Computed values

InScAlN3 (P3m1), Ga substituting for Al, 1 in 4 / DFT-r2SCAN / lattice constant a 3.142 Å / lattice constant c 7.654 Å / mean distance from the doped site to its 6 nearest neighbours 2.164 Å / change in volume per atom 0.923 %
Fe2InSb (P-6m2), P atom occupying a Sb lattice site (PSb) (6-fold site), x_P = 16.7% / DFT-PBEsol / lattice constant a 5.174 Å / lattice constant c 8.797 Å / mean distance from the doped site to its 6 nearest neighbours 2.587 Å / change in volume per atom -1.803 %
Cu5Al (P2/m) / DFT-PBE / lattice constant a 4.406 Å / lattice constant b 2.669 Å / lattice constant c 6.310 Å / density 7.718 g/cm³ / mean distance to the nearest neighbour 2.564 Å / β of the conventional cell 92.06 °
MoSiC2 (P63mc) / DFT-PBE / lattice constant a 3.113 Å / lattice constant c 11.19 Å
InBPSb (P3m1) / DFT-PBEsol / lattice constant a 3.876 Å / lattice constant c 6.597 Å / density 5.385 g/cm³ / mean distance to the nearest neighbour 2.198 Å / mean distance from B to its 4 nearest neighbours 2.264 Å
Ti2Te2P, 2D slab / DFT-PBEsol / lattice constant a 3.580 Å / lattice constant b 6.203 Å / mean distance to the nearest neighbour 2.572 Å / height between the outermost atoms 6.279 Å / mean distance from Ti to its 6 nearest neighbours 2.604 Å
Nb2Mo2SSe7 (P3m1), P atom occupying a Se lattice site (PSe) (site 5 of 7), sublattice concentration 1/21 / PBE+D3(BJ) / lattice constant a 3.337 Å / lattice constant c 24.79 Å / mean distance from the doped site to its 3 nearest neighbours 2.414 Å / change in volume per atom -0.992 %
Ga4Te2SeS, Ge atom occupying a Ga lattice site (GeGa) (next to 1 Ga, 1 S and 2 Te) in a sheet, x_Ge = 25% / DFT-PBEsol / lattice constant a 3.842 Å / lattice constant b 6.838 Å / height between the outermost atoms 5.219 Å / mean distance from the doped site to its 4 nearest neighbours 2.601 Å / change in area per atom 1.932 %
MoVS4 (P-6m2), Sc atom occupying a vanadium lattice site (Sc_V), sublattice concentration 1/4 / PBE+D3(BJ) / lattice constant a 3.184 Å / lattice constant c 11.83 Å / mean distance from the doped site to its 6 nearest neighbours 2.477 Å / change in volume per atom 2.688 %
NaPt3B (P6/mmm), Se atom occupying a B lattice site (SeB), x_Se = 16.7% / DFT-r2SCAN / lattice constant a 5.656 Å / lattice constant c 5.588 Å / mean distance from the doped site to its 6 nearest neighbours 2.359 Å / change in volume per atom 4.785 %
NbWS2Te2 (P3m1) / PBE+D3(BJ) / lattice constant a 3.391 Å / lattice constant c 12.88 Å
Li4AgInSn2 (R-3m), Hg atom occupying an Ag lattice site (HgAg), sublattice concentration 1/4 / DFT-PBEsol / lattice constant a 4.660 Å / lattice constant c 22.87 Å / mean distance from the doped site to its 8 nearest neighbours 2.841 Å / change in volume per atom 1.084 %
MgZn5S3Se3 (P3m1) / DFT-PBEsol / lattice constant a 3.920 Å / lattice constant c 19.25 Å
MnNbBr6 (P-31m), S atom occupying a Br lattice site (SBr), x_S = 5.56% / rev-vdW-DF2 / lattice constant a 6.550 Å / lattice constant c 6.129 Å / mean distance from the doped site to its 2 nearest neighbours 2.328 Å / change in volume per atom -0.585 %
VGe3 (Pm-3n), Al substituting for Ge, 1 in 24 / DFT-PBE / lattice constant a 5.087 Å / mean distance from the doped site to its 14 nearest neighbours 2.938 Å / change in volume per atom -0.402 %
Ba2MgInGe2 (Pmm2) / DFT-PBEsol / lattice constant a 4.608 Å / lattice constant b 4.949 Å / lattice constant c 7.970 Å / density 5.108 g/cm³ / mean distance to the nearest neighbour 2.960 Å / mean distance from Ge to its 3 nearest neighbours 2.659 Å
InGaPSb (Pmm2), Ge atom occupying a Sb lattice site (GeSb), x_Ge = 12.5% / DFT-PBEsol / lattice constant a 4.097 Å / lattice constant b 4.239 Å / lattice constant c 6.077 Å / mean distance from the doped site to its 4 nearest neighbours 2.515 Å / change in volume per atom -1.691 %
GeSi2N4 (P21/m), Ga substituting for Si (site 2 of 2), 1 in 8 / DFT-PBEsol / lattice constant a 7.819 Å / lattice constant b 2.984 Å / lattice constant c 7.851 Å / mean distance from the doped site to its 4 nearest neighbours 1.869 Å / change in volume per atom 2.257 %
Mo2S3Se (P21/m) / r²SCAN+D3(BJ) / lattice constant a 5.541 Å / lattice constant b 3.201 Å / lattice constant c 12.55 Å / density 5.476 g/cm³ / mean distance to the nearest neighbour 2.419 Å / β of the conventional cell 90.45 °
HfTiZr2O8 (Fmm2), Y atom occupying a Zr lattice site (YZr), sublattice concentration 1/4 / DFT-PBE / lattice constant a 7.328 Å / lattice constant b 7.157 Å / lattice constant c 10.50 Å / mean distance from the doped site to its 4 nearest neighbours 2.255 Å / change in volume per atom 2.227 %
MgZn3O4 (I-42m), Fe atom occupying a Zn lattice site (FeZn) (site 2 of 2), sublattice concentration 1/12 / DFT-PBE / lattice constant a 4.634 Å / lattice constant c 9.208 Å / mean distance from the doped site to its 4 nearest neighbours 1.987 Å / change in volume per atom 0.237 %
LuIn2GaO6 (R3) / DFT-PBE / lattice constant a 5.464 Å / lattice constant c 14.60 Å
In2NP (P3m1) / DFT-PBE / lattice constant a 3.879 Å / lattice constant c 6.443 Å / density 5.432 g/cm³ / mean distance to the nearest neighbour 2.296 Å / shortest distance between two atoms 2.192 Å
ZrTiN2 (Pm), Hf substituting for Ti (site 1 of 3), 1 in 6 / DFT-PBE / lattice constant a 4.473 Å / lattice constant b 4.472 Å / lattice constant c 7.070 Å / mean distance from the doped site to its 6 nearest neighbours 2.239 Å / change in volume per atom 1.397 %